{"formula": "the reaction cyclo[C(C(C)(CH))CHCHCCHCH]* → CHCHC(C(C)(CH))CHCHC* on Ru(10-11)", "xc": "harmonic transition-state theory on rev-vdW-DF2", "remark": "this method missed its lab check on barriers", "200 °C forward rate constant, log10(k/s⁻¹)": 3.2, "300 °C forward rate constant, log10(k/s⁻¹)": 5.0, "400 °C forward rate constant, log10(k/s⁻¹)": 6.3, "log10 of the reverse rate coefficient in s⁻¹ at 300 °C": 0.9}
{"formula": "CH3CHCHCH2(ads) → CH2CHCHCH2(ads) + H(ads) on the Rh(111) surface", "xc": "harmonic transition-state theory on optB88-vdW//rev-vdW-DF2", "remark": "the same calculation in rev-vdW-DF2 missed its lab check on barriers", "200 °C forward rate constant, log10(k/s⁻¹)": 6.9, "300 °C forward rate constant, log10(k/s⁻¹)": 7.9, "400 °C forward rate constant, log10(k/s⁻¹)": 8.6, "log10(k_rev/s⁻¹) at 300 °C, per site at unit coverages": 6.5}
{"formula": "decomposition of the SiBr adsorbate to Br and Si adatoms on molybdenum (110)", "xc": "harmonic transition-state theory on optB88-vdW//rev-vdW-DF2", "remark": "the same calculation in rev-vdW-DF2 missed its lab check on barriers; the saddle is mainly another motion than the bond's breaking", "200 °C forward rate constant, log10(k/s⁻¹)": 9.6, "300 °C forward rate constant, log10(k/s⁻¹)": 10.1, "400 °C forward rate constant, log10(k/s⁻¹)": 10.4, "log10(k_rev/s⁻¹) at 300 °C, per site at unit coverages": 1.6}
{"formula": "MoOBr4* dissociation to MoOBr3* + Br* over the hexagonal MoSi2(10-11) surface with Si termination", "xc": "harmonic transition-state theory on RPBE//rev-vdW-DF2", "remark": "the surface itself rearranges", "200 °C forward rate constant, log10(k/s⁻¹)": 12.6, "300 °C forward rate constant, log10(k/s⁻¹)": 12.6, "400 °C forward rate constant, log10(k/s⁻¹)": 12.6, "log10(k_rev/s⁻¹) at 300 °C, per site at unit coverages": 4.5, "log10 of the reactive uptake coefficient per gas-surface collision at T = 300 °C": 0.0}